## Mo3SiC in Cmcm, on the lattice of Ta3SiC
GGA-PBEsol results
DOS near EF (about ±0.2 eV): 0.780 states/eV per atom

## FePtCo14 in Amm2
PBEsol+DMFT results
largest persistent d-electron local moment in the paramagnet: 2.150 μ_B
maximum equal-time d-shell moment: 2.563 μ_B

## Zr6FeGaSn intermetallic in P-6, -3% biaxial strain in the (0001) plane
mBEEF results
DOS near EF (about ±0.2 eV): 1.228 states/eV per atom
strain energy: 17.17 meV/atom
mean in-plane stress (negative in compression): -3.417 GPa

## MgSc2GeN4 in I-42m, -1.5% uniaxial strain along [100]
r²SCAN results
volume per atom: 13 Å^3/atom